the homogeneous gas reaction in which InCl3 and Ga(CH3)3 swap ligands to yield In(CH3)Cl2 and Ga(CH3)2Cl was studied in r²SCAN-D4//ωB97X-D3(BJ) (remark: not checked against measurements), where its enthalpy of reaction at 298 K equals -52.1 kJ mol⁻¹.

Within ωB97X-D3(BJ), the homogeneous gas reaction in which ZnH(C2H5) and SiH4 swap ligands to yield ZnH2 and SiH3CH2CH3 is found to have a ΔS_rxn at 298 K and 1 bar of -3.9 J/(mol K) and a ZPE contribution to the enthalpy of reaction of -0.2 kJ mol⁻¹.

The point defect Os_Ni in trinickel silicide (Ni3Si) (Pm-3m) was studied in RPBE on r²SCAN geometries (remark: not checked against measurements), where its heat of solution of osmium (references: bulk Os and bulk Ni) equals 1.19 eV.

Within BEEF-vdW on rescaled rev-vdW-DF2 geometries, outward diffusion of B at the stepped Ir(211) surface (1.4 B atoms/nm², from its most stable site 2.15 to 4.3 Å deep to that up to 2.15 Å deep) (remark: not checked against measurements) is found to have an overall ΔE‡ (no ZPE correction) of 1.74 eV.

Within r²SCAN+rVV10, the reaction B-N + H2S → B-SH + H-N of one molecule with one B-N bond in amorphous sp²-bonded BN (at one 1.48 Å bond picked for a low transition state and for a low product, with the attacked B bonded to 3 N, and the leaving N to 3 B at angles of 102° and 143° to the bond, before the molecule comes) (remark: the glass is a bond-switching model) is found to have a Bader charge on B at the site of attack of 2.28 e and an atoms-in-molecules (AIM) net charge of the leaving nitrogen of -2.26 e.

Within HSE06, Pt on W's site in WO3 (P21/c) (remark: spin-orbit coupling matters here, and is left out; a charge may not be stable; less sure for a partly filled d or f shell; the host's gap is unsure) is found to have a (+1/0) donor level above the valence band of 0.86 eV and a (+1/0) donor level below the conduction band of 2.30 eV.

Within HSE06 ΔSCF on r²SCAN+rVV10 geometries, a surface O atom (bonded to Si, and to Si of the adsorbate; 0.3 Å below the adsorbate-free surface's top heavy atom) beside the adsorbed product of the step O-Si(OEt)3* → O-SiH(OEt)2* + MeCH=O (earlier: Si(OEt)4 binds at O-H and loses OEt as EtOH) on α-cristobalite SiO2(101) slab with single (Q3) silanols at a coverage of 4.9 nm⁻² (surface coverage 0.61 nm⁻²) (remark: its lab check passed, but had no case like this; the product may have lower forms) is found to have a binding energy Eb of the oxygen 1s level with respect to the vacuum level of the surface without adsorbates (calibrated to one measured line) of 538.11 eV and a ΔBE(O 1s) vs. the substrate peak of 0.16 eV.

Within ωB97M-V with measured sublimation enthalpies, the reaction Ru(dmpd)2(g) + 13 O3(g) → Ru(s) + 14 CO2(g) + 11 H2O(g) (dmpd: 2,4-dimethylpentadienyl) (remark: this method missed its lab check) is found to have an enthalpy of reaction at 298 K of -109.25 eV.

The etch step (*Si)3SiBr + HF(g) → (*Si)2SiBrF + *SiH (HF breaking the Si-Si back bond) on Br/Si(111) at a coverage of one Br on every top-layer Si atom (simulation box with 1.15 nm² in-plane area) was studied in r²SCAN+rVV10 (remark: not checked against measurements; other bonds change too; the product probably lies well above its usual form), where its relative energy of the product (separated reactants = 0) equals 0.83 eV.

AlCl2I* → AlClI* + Cl* on the Al-terminated D0₂₃ ZrAl3(110) surface was studied in r²SCAN+rVV10//rev-vdW-DF2 (remark: this method puts whole depositions too far uphill), where its reaction energy with each species adsorbed separately equals -0.03 eV.

A Ru atom (bonded to 4 O, and to As of the surface) of intact adsorbed RuO4 on clean (110)-oriented In0.5Ga0.5As surface (surface coverage 0.69 nm⁻²) was studied in r²SCAN ΔSCF on r²SCAN+rVV10 geometries (remark: its lab check passed, but had no case like this; the alloy is an ordered stand-in; its calibration, in a metal, may not carry over; a bond of the surface opens; less sure, as electrons probably drifted into a level that the hole pulls down; less sure for a transition metal in a compound), where its binding energy Eb of the ruthenium 3d5/2 level with respect to the vacuum level of the surface without adsorbates (calibrated to one measured line) equals 288.56 eV.

An O atom (neighbours Ga at 1.86 Å (which has 5 O), In at 2.09 Å (5 O), In at 2.10 Å (5 O)) in amorphous In-Ga mixed oxide with a molar In-to-Ga ratio of 1:2 (sample 3, generated by quenching, no defect introduced, smeared by 1 eV, energy axis anchored to the peak position measured for ZnO) was studied in LAK with a full core hole on r²SCAN geometries (remark: such values missed their lab check; a learned potential made the glass), where its leading-edge position of the O K-edge XAS at σ_abs = 0.25 Mb equals 531.74 eV, its O K-edge XAS centroid (528–548 eV) equals 538.64 eV, its X-ray absorption peak energy Ep (O K edge, 1st of 5 peaks) equals 533.2 eV, its energy position of oxygen K-edge XANES peak 2 of 5 equals 535.2 eV, its energy position of peak 3 of 5 in the O K-edge absorption spectrum equals 538.1 eV and its O K-edge XAS peak position (4th of 5 peaks) equals 543.4 eV.